Calculated properties

Q: What does ωB97M(2) with measured sublimation enthalpies and rev-vdW-DF2's formation energy of the solid give for the reaction MoOCl4(g) + 3 SiH3N(CH3)2(g) → MoSi2(s) + SiCl4(g) + 3 CH3NCH2(g) + 5 H2(g) + H2O(g) (remark: the same calculation in ωB97M-V missed its lab check)?
A: The ΔH_r at 298 K is -1.09 eV.